formula; system; functional; remark; binding energy relative to separate adsorbed clusters of 3 and 3 atoms (positive if bound) [eV]
6-atom Co cluster on the bare, p(2×2)-reconstructed Si(100) surface with buckled dimers; most stable configuration found, no reaction with the surface; r2SCAN+rVV10; "this method missed its lab check; an atom lies within the surface; includes a change of depth between the clusters; a larger cell may hold a lower, longer shape; rests on an intact structure that is metastable against reacting with the surface; its magnetic state differs between methods"; 2.27